Computed values

[DFT (LDA)] 2H-WTe2 (P63/mmc), sheet, 2 layers: energy of cleavage = 0.24 J/m^2
[r²SCAN+D3(BJ)] TaWS2Se2 (P-6m2, #187), Bi at the Se position (BiSe), substituted fraction x = 1/8 (remark: doubtful): average DOS within approximately ±0.4 eV of the Fermi level = 0.432 states/eV per atom
[PET-OMat-S (machine-learned potential)] TaNbVN3 (R3, #146), Bi at the Ta position (Bi_Ta), substituted fraction x = 1/4: substitutional energy = 6.88 eV
[DFT-PBEsol] NiAl, (110) slab, around 14 angstroms thick, outermost aluminum swapped out for iron: total magnetic moment per atom = 0.51 μB per atom